First-principles data

aqueous [WF5(H2O)], octahedral, doublet by ωB97M-V/SMD//B3LYP-D4 with no outer waters => IAO net charge q(W) 2.27 e, IAO atomic charge averaged over the F ligands -0.51 e, IAO charge on the water ligand 0.28 e, partial charge on the most positive H atom from intrinsic atomic orbital analysis 0.470 e, spin density condensed to the tungsten atom 0.86
[WOF4(H2O)] (solvent: water), singlet state, distorted octahedral geometry by ωB97M-V/SMD//B3LYP-D4 with no outer waters => IAO net charge q(W) 2.35 e, IAO atomic charge averaged over the F ligands -0.50 e, net charge on the oxo O atom from IAO population analysis -0.53 e, IAO charge on the water ligand 0.16 e, partial charge on the most positive H atom from intrinsic atomic orbital analysis 0.449 e
[WO2(C4H3O6)(OH)(H2O)]2- (solvent: water), distorted octahedral, singlet, ligand bound by 1 alcohol O and 1 carboxyl O, protonated at alcohol O; ligand, in any protonation state: L-tartrate by ωB97M-V/SMD//B3LYP-D4 with no outer waters => IAO net charge q(W) 2.04 e, intrinsic atomic orbital charge on the L-tartrate ligand -2.12 e, IAO charge on the water ligand 0.05 e, sum of IAO atomic charges over the OH ligand -0.44 e, mean IAO charge per oxido ligand -0.77 e, partial charge on the most positive H atom from intrinsic atomic orbital analysis 0.422 e